DFT (PBE) predicts that In7Mo (Im-3m, no. 229) (remark: not the ground state) has a net magnetic moment μ of 0.24 μ_B/atom.